| Compound | Space group | Method | Result |
|---|---|---|---|
| MoCr₂Ga | No. 40 | r2SCAN | electrons per atom (filled shells, Mo 4d) 5.4; band centre from the Fermi level (filled shells, Mo 4d) -2.51 eV; electrons per atom (filled shells, Cr 3d) 5.1; band centre from the Fermi level (filled shells, Cr 3d) -2.13 eV; electrons per atom (filled shells, Ga 4s) 1.1; band centre from the Fermi level (filled shells, Ga 4s) -7.61 eV |
| Rb₂LiGeI₅ | No. 36 | r2SCAN+rVV10 | energy above hull 17 meV/atom; cohesive energy 2.79 eV/atom; density 4.22 g/cm³; formation energy with spin-orbit coupling -1.152 eV/atom |